First-principles data

[phonons alone in r²SCAN, at 300 K] monoclinic Zr₃Sc₂N₄ [C2/m, No. 12]: electron mean free path λ at 300 K (r2SCAN) = 5.9 nm
[phonons alone in r²SCAN, at 300 K] orthorhombic AlZr₄N₂ [Cmcm, No. 63]: electron mean free path λ at 300 K (r2SCAN) = 5.5 nm
[phonons alone in r²SCAN, at 300 K] monoclinic IrNiTb₂ [P2₁/m, No. 11]: electron mean free path λ at 300 K (r2SCAN) = 7.3 nm
[phonons alone in r²SCAN, at 300 K] orthorhombic Al₅NiFe [Amm2, No. 38]: electron mean free path λ at 300 K (r2SCAN) = 10.7 nm